crystal  system  theory  remark  initial-state O 1s core-level shift (CLS) from the mean O binding energy in the defect-free film [eV]  initial-state ΔBE(O 1s) vs. the same atom without the defect [eV]
a-InGaZnO4 (low density, 5.53 g/cc)  O atom (bonded to 2 In, 1 Ga and 1 Zn; 2.66 Å from the defect) at interstitial H (charge -1; as H on metal; nearest metals Ga at 1.6 Å, In at 2.5 Å, In at 2.5 Å, Zn at 2.6 Å and Ga at 2.6 Å)  r2SCAN meta-GGA  not checked against measurements; a learned potential made the glass; usually not the lowest form at this charge; without the cell's charged background, about 0.2 eV higher per unit of positive charge; with the core hole its sign may differ  -0.08  -0.10